DFT results

Zr-doped CaTiO3 perovskite (3 Zr replacing Ti per 8 f.u.), one SQS supercell, lattice and ions fully relaxed; HSE06 on r2SCAN+rVV10 geometries (remark: not checked against measurements); formation energy relative to 0.625 perovskite CaTiO3 + 0.375 perovskite CaZrO3: 75.5 meV per formula unit